Simulation summary

WC run on cubic perovskite CsCaF3 in Pm-3m, at 2 GPa finished: volume = 18 Å³/atom
EAM (force field) run on Al₄Ni₃Co in Im3̄m finished: volume = 12 Å³/atom